First-principles data

compound; case; theory; remark; Bader charge of C (ground state) [e]; Bader charge of C (with the core hole, counting its charge) [e]; adsorbate's gain of Bader electrons with the core hole (which overstates the charge transfer)
(101) surface of α-cristobalite SiO₂ bearing 2.4 trimethylsiloxy and 2.4 OH groups per square nanometer; "C atom (in a molecule with no bond to the surface; bonded to 2 H, O and C) of intact adsorbed EtOH, surface coverage 0.61 nm⁻²"; r2SCAN on r2SCAN+rVV10 geometries; one of several forms of this termination; 0.52; -0.57; 0.09